Compound, Symmetry, Method, Formation energy [eV/atom]
triclinic K2SrAsS4, #1, r²SCAN+rVV10, -1.27